With PBEsol+U, we obtain for a (001)-oriented Na2TiO3 surface (#15) (5.0 Å film) an E_vac − E_VBM of 4.45 eV.
With MACE-MPA-0 (machine-learned potential), we obtain for Sc3NiZn2 (P4/mmm) an average volume per atom of 17.7 A^3/atom.
Calculations on Li2BeSi (Imm2) with SevenNet-l3i5 (machine-learned potential) yield a longitudinal acoustic velocity (polycrystalline average) of 7.253 km/s, a transverse sound velocity v_t of the polycrystalline aggregate of 3.661 km/s and a Debye temperature (elastic) of 535.6 K.
Calculations on a neutral Sn interstitial in Pb4SnS4Se (C2/m) (30-atom cell, from the pure elements) with DFT (LDA) (remark: doubtful: it includes the strain energy of another functional's geometry) yield a formation energy of 2.15 eV.
With DFT-r2SCAN, we obtain for the point defect Si(Ge) in chalcopyrite ZnGeAs2 (1 in 10) a unit-cell edge length a of 5.665 Å, a lattice constant c of 11.17 Å, an average distance from the impurity site to the 4 nearest atoms of 2.373 Å and a relative change in volume per atom of -0.484 %.
With BEEF-vdW, we obtain for the point defect Zn(Ga) (next to 1 Au and 2 Ga) in Sc3Au2Ga4 (#12) (1 in 16) (remark: doubtful: it includes the strain energy of another functional's geometry) a substitution energy of 0.15 eV.
With r2SCAN+rVV10, we obtain for a (010)-oriented Ba2MgAl2As4 surface (#12) (8.1 Å film) a γ_surf of 1.00 J/m^2.
Calculations on La2NiAu3Ge4 (#115) with AM05 yield a density of states within about 0.4 eV of the Fermi energy of 0.485 states/eV per atom.
Calculations on a sheet of HfZrS3Te (Pm) (2 layers) with TM (remark: doubtful) yield a CBM depth below vacuum of 4.94 eV.
With DFT-r2SCAN, we obtain for Ba2Sr2Ir2O9 (#164) a magnetization M of 0.27 μB/atom.
Calculations on VIr5 (#65) with DFT-HSE06 yield a density of states within about 0.2 eV of the Fermi energy of 0.446 states/eV per atom.
With SevenNet-0 (machine-learned potential), we obtain for the neutral point defect Fe(Hf) in Hf2MoFe3 (#166) (24-atom cell, from the pure elements) (remark: not the ground state) a formation energy of 1.63 eV.
With vdW-DF, we obtain for NbMo5PtAg (#25) a density of states within about 0.4 eV of the Fermi energy of 1.011 states/eV per atom.
Calculations on a thin film exposing the (10-10) face of MgLaCu2 (about 8 Å thick, with Co for the outermost Cu) with DFT (LDA) (remark: doubtful) yield a work function Φ of 3.24 eV.
Calculations on the neutral point defect Pt(Nb) (next to 10 Nb and 4 Pt) in Nb4Pt (#69) (35-atom cell) with DFT-r2SCAN yield a density of states within about 0.4 eV of the Fermi energy of 0.930 states/eV per atom.
With BEEF-vdW, we obtain for the (100) surface of Cd5S2Se3 (Imm2) (6.3 Å film) a CBM depth below vacuum of 4.40 eV.